TaC (space group Fm-3m), free-standing 1.27 nm diameter [110] nanowire, 36 atoms per repeat, as Ta18C18 by r²SCAN => bond deficit of the ideal cut normalised to the bulk bond count (r_cut = 2.68 Å) 17 %, fraction of undercoordinated atoms in the ideal bulk-cut structure 50 %